First-principles data

| compound | symmetry | system | functional | remark | vacuum work function [eV] |
|---|---|---|---|---|---|
| InZnHf₂ | P4/mmm, tetragonal | (110) slab, 8.5 Å film | r2SCAN meta-GGA | - | 3.97 |
| ZnRuSc₄ | P4/mmm, tetragonal | (101) slab, 12.4 Å film | optB88-vdW | - | 2.32 |
| GaIrSc | P6̄2m, hexagonal | (101̄0) slab, 6.1 Å film | vdW-DF-C09 | - | 3.32 |
| ordered W₀.₅Mo₀.₅Si | P4mm, tetragonal | (110) slab, 6.7 Å film | HSE06 hybrid DFT | - | 4.48 |
| Ga₅Sr | P6/mmm, hexagonal | (112̄0) slab, 11.4 Å film | optPBE-vdW | - | 3.48 |
| Cu₂Pd₃Mg | - | (101̄0)-oriented slab, about 7 Å thick ({211} on the underlying cubic axes), with Ag for the outermost Cu | HSE06 hybrid DFT | doubtful | 4.42 |
| ordered W₀.₅Mo₀.₅S₁.₅Se₀.₅ | Cm, monoclinic | atomically thin sheet, 5 layers | EV93 | doubtful | 5.30 |
| SnB2O3F2 | P31m | sheet, 3 layers | optB88-vdW | doubtful | 10.22 |
| AlRu₃Ta₄ | P4/mmm, tetragonal | (110) slab, 10.6 Å film | HSE06 hybrid DFT | - | 4.55 |
| Pb₃S₂Te | C2/c, monoclinic | (010) slab, 6.5 Å film | DFT-LDA | - | 4.68 |
| BaMgAgGe2 | I-4m2 | (100) surface, 4.5 Å film | HISS+SOC | - | 2.81 |
| Pd₃Pt | I4/mmm, tetragonal | (100) slab, 7.8 Å film | HSE06 hybrid DFT | - | 5.25 |
| MoTiSe₄ | C2/m, monoclinic | atomically thin sheet, 1 layer | r²SCAN+rVV10 | - | 5.83 |
| Mn₅VTa₄ | P4/mmm, tetragonal | (101) slab, 5.9 Å film | r2SCAN meta-GGA | - | 3.93 |
| W2Rh3Zn | P4/mmm | (110) surface, 3.9 Å film | DFT (PBEsol) | - | 4.77 |
| Cu₂BaSb₂ | P4/nmm, tetragonal | (100) slab, 4.6 Å film | HISS | - | 3.85 |
| AlPtCoMn | F4̄3m, cubic | (110) slab, 4.2 Å film | GAM | - | 4.42 |
| Ru2NiAl2 | I4mm | (110) surface, 4.2 Å film | DFT (PBEsol) | - | 4.80 |
| Co₃Rh | P6₃/mmc, hexagonal | (0001) slab, 8.1 Å film | DFT (PBEsol) | - | 5.06 |
| GaCuIrV | - | (110)-oriented slab, about 10 Å thick, with Au for the outermost Cu | BLYP | - | 4.58 |
| Nb₂MnS₆ | - | neutral missing niobium atom (VNb) in a sheet, 27-atom cell | DFT (PBEsol) | not the ground state | 5.56 |
| FeNbGe | Pnma, orthorhombic | (010) slab, 7.6 Å film | r²SCAN+rVV10 | - | 4.52 |
| NbZnF₆ | P312, trigonal | (112̄0) slab, 12.5 Å film | DFT (PBEsol) | - | 4.90 |
| AlAg₃ | C2/m, monoclinic | (100) slab, 10.0 Å film | r2SCAN meta-GGA | - | 4.23 |